We ran r2SCAN on an O atom (bonded to 1 Ga and 2 Zn; 2.67 Å from the defect) at an O vacancy (charge 0; the missing O was bonded to 1 In, 1 Ga and 1 Zn; nearest metals Zn at 1.4 Å, Ga at 1.7 Å, In at 1.9 Å, Zn at 2.8 Å and Zn at 3.4 Å) in reduced-density amorphous InGaZnO4 (ρ = 5.53 g cm⁻³) (remark: not checked against measurements; a learned potential made the glass; with the core hole its sign may differ) and found that its O 1s binding energy shift in the initial-state approximation, relative to the O mean in the pristine film is -0.24 eV and its O 1s binding energy shift without final-state effects, relative to the same atom in the absence of the defect is 0.15 eV.